* ScZr2In (I4/mmm): DFT-PBEsol density 6.57 g/cm³, energy above competing phases 24 meV/atom, states at Fermi level 1.21 per eV per atom